Computed values

Compound	Symmetry	Functional	Volume [Å³ per atom]
Po3AsP	P2/c	SCAN+rVV10	28.3